Experiment gives unstrained CdO (cubic, Fm-3m) a density of 8150 kg/m³ (298 K). When zincblende CdO ((001) in-plane biaxial strain of -0.75%) is calculated with DFT-PBEsol, the density is 6.544 g/cm3, the mean nearest-neighbour distance is 2.196 Å, the shortest bond length from O to its first coordination sphere is 2.196 Å, the maximum first-shell bond length around oxygen is 2.196 Å and the strain along the (001) plane normal is 1.321 %.
When C3Ta2V (C2/m) (C2/m-ordered) is calculated with DFT-r2SCAN, the density is 11.82 g/cm3, the mean nearest-neighbour distance is 2.169 Å, the lattice constant a is 5.374 Å, the length of lattice vector b is 9.315 Å, the unit-cell edge length c is 5.346 Å and the conventional unit cell angle β is 109.6 °.
Experiment gives C (P63/mmc) a density of 3.51 g/cm³ (lonsdaleite) and a = 2.456, c = 6.706 Å (graphite). We ran rev-vdW-DF2 on graphite (C) (P63/mmc) and found that its density is 2.291 g/cm3, its mean nearest-neighbour distance is 1.424 Å, its lattice constant a is 2.466 Å, its unit-cell edge length c is 6.616 Å and its min. NN distance for C is 1.424 Å.
When PbC2SiO8 (P3m1) is calculated with DFT-PBEsol, the density is 3.164 g/cm3, the mean nearest-neighbour distance is 1.497 Å, the lattice constant a is 4.715 Å, the unit-cell edge length c is 10.56 Å and the mean C-site bond distance (CN = 4) is 1.428 Å.
As measured, Li2S (Fm-3m) has a density of 1.66 g/cm³ (given as specific gravity) and a = 5.72 Å (cF12). When antifluorite Li2S (Fm-3m) is calculated with DFT-r2SCAN, the density is 1.656 g/cm3, the mean nearest-neighbour distance is 2.464 Å, the lattice constant a is 5.691 Å and the mean Li-site bond distance (CN = 8) is 2.655 Å.
We ran DFT-PBEsol on HfV (P-6m2) and found that its density is 10.66 g/cm3, its mean nearest-neighbour distance is 2.848 Å, its lattice constant a is 3.030 Å, its unit-cell edge length c is 4.496 Å and its mean Hf-site bond distance (CN = 12) is 2.939 Å.
When AuHO2 (Pmn2_1) is calculated with DFT-r2SCAN (remark: doubtful: the cell's symmetry or starting geometry may have kept it from a lower structure), the density is 9.493 g/cm3, the mean nearest-neighbour distance is 1.415 Å, the lattice constant a is 3.588 Å, the length of lattice vector b is 4.386 Å, the unit-cell edge length c is 5.113 Å and the mean Au-site bond distance (CN = 6) is 2.203 Å.
We ran DFT-PBEsol on BiGe2SbTe5 (P1) (ordered, space group P1, 56% unlike pairs) and found that its density is 6.679 g/cm3, its mean nearest-neighbour distance is 2.848 Å, its lattice constant a is 7.384 Å, its length of lattice vector b is 7.470 Å and its unit-cell edge length c is 11.29 Å.